First-principles data

Crystal, Space group, Method, ρ [g/cc], Energy relative to the most stable decomposition products [meV atom⁻¹], E_coh [eV/atom], measured
CsAgO, I4/mmm, r2SCAN+rVV10, 5.42, -45, 3.15, "CsAgO (KAgO type, I-4): density = 5.1 g/cm³ (directly measured density)"